Calculated properties

## Ba3SrCa2W2O12 (P1), electrons
r2SCAN + SOC results
highest power factor over relaxation time (300 K): 17 ×10¹⁰ W/(m K² s)
highest power factor over relaxation time (600 K): 33 ×10¹⁰ W/(m K² s)
highest power factor over relaxation time (900 K): 38 ×10¹⁰ W/(m K² s)

## Mo1 O5 P1 (Cc, monoclinic), for T = 600 K
r2SCAN+U results
median speed (heat carriers along the best direction): 2.9 km/s
median lifetime (heat carriers along the best direction): 3.9 ps

## Sr2AlSbO6 (Fm-3m), electrons
r2SCAN + SOC results
Seebeck coefficient at 300 K (doping 1e+18 per cm³): -351 μV/K
Seebeck coefficient at 300 K (doping 1e+19 per cm³): -166 μV/K
Seebeck coefficient at 300 K (doping 1e+20 per cm³): -47 μV/K

## copper magnesium indium sulfide Cu₂MgIn₂S₅ (Cm, monoclinic), for T = 300 K
r2SCAN results
cubic forces at classical thermal displacements percent of harmonic: 22
four phonon percent of heat carrying phonons scattering: 17
tunnelling percent of conductivity: 3

## breyite (CaSiO3) (P-1)
r2SCAN results
highest phonon frequency: 1104 cm-1
highest longitudinal phonon frequency at gamma: 1103 cm-1
mean phonon frequency: 457 cm-1
Debye temperature of the mean phonon frequency: 877 K
widest phonon gap: 96 cm-1
zero point energy: 85.0 meV/atom
experiment: Debye temperature 594 K (wollastonite, from elastic constants)

## W2C (Pbcn)
r2SCAN results
resistivity rise at 300 K: 0.38 % per K
resistivity at 77 K: 5.3 μΩ cm
resistivity of 8nm wire along best of three axes at 300 K: 37 μΩ cm
current weighted mean free path at 300 K: 3.6 nm
Drude lifetime at 300 K: 5.9 fs
electronic thermal conductivity by Wiedemann Franz at 300 K: 22 W/(m K)

## ordered Ga₀.₈₇₅Al₀.₁₂₅P (F4̄3m, cubic)
r2SCAN results
vibrational free energy (50 K): 48 meV/atom
vibrational free energy (100 K): 46 meV/atom
vibrational free energy (200 K): 33 meV/atom
vibrational free energy (298 K): 12 meV/atom
vibrational free energy (600 K): -94 meV/atom
vibrational free energy (1000 K): -291 meV/atom

## lithium hexafluororhodate(IV) (P4₂/mnm, tetragonal)
r2SCAN results
nearest neighbours (Rh–F): 1.90 Å
nearest neighbours (Li–F): 1.98 Å

## spinel Lu₂MgSe₄
r2SCAN+rVV10 results
rms displacement along one axis at 0 K (Lu): 0.036 Å
rms displacement along one axis at 0 K (Mg): 0.059 Å
rms displacement along one axis at 0 K (Se): 0.043 Å

## titanium vanadium oxide Ti₄V₂O₉ (Cc, monoclinic)
r2SCAN+U results
isochoric specific heat at 298 K: 0.650 J/(g K)

## calcium zinc antimonide Ca₂ZnSb₂ (Cmc2₁, orthorhombic)
r2SCAN and r2SCAN+rVV10 results
remark: signs depend on the cell's orientation
ions' part of the Pockels coefficient (r33): 0.65 pm/V
ions' part of the Pockels coefficient (r13): 0.96 pm/V
ions' part of the Pockels coefficient (r51): -0.12 pm/V
ions' part of the Pockels coefficient (r23): 0.44 pm/V
ions' part of the Pockels coefficient (r42): -0.48 pm/V

## Sr2GaSbO6 (Fm-3m)
r2SCAN results
remark: has imaginary modes; without LO-TO splitting
highest zone-center phonon: 816 cm⁻¹

## Al1 Ba3 Cl1 S4 (Pnma, orthorhombic)
r2SCAN+rVV10 results
mean phonon frequency (Ba): 84 cm-1
mean phonon frequency (Al): 360 cm-1
mean phonon frequency (S): 213 cm-1
mean phonon frequency (Cl): 127 cm-1

## SrTeO4 (Pbcn), electrons
r2SCAN + SOC results
Seebeck coefficient at 600 K (doping 1e+18 per cm³): -511 μV/K
Seebeck coefficient at 600 K (doping 1e+19 per cm³): -315 μV/K
Seebeck coefficient at 600 K (doping 1e+20 per cm³): -138 μV/K
Seebeck coefficient at 600 K (doping 1e+21 per cm³): -36 μV/K

## americium(II) iodide (P2₁/c, monoclinic), for T = 300 K
r2SCAN+rVV10 results
lattice thermal conductivity within one 100 nm grain (a): 0.40 W/(m K)
lattice thermal conductivity within one 100 nm grain (b): 0.65 W/(m K)
lattice thermal conductivity within one 100 nm grain (c): 0.50 W/(m K)

## pyrite-type tin dioxide (Pa3̄, cubic), p-type transport
r2SCAN + SOC results
Seebeck coefficient at 300 K (doping 1e+18 per cm³): 815 μV/K
Seebeck coefficient at 300 K (doping 1e+19 per cm³): 617 μV/K
Seebeck coefficient at 300 K (doping 1e+20 per cm³): 419 μV/K
Seebeck coefficient at 300 K (doping 1e+21 per cm³): 223 μV/K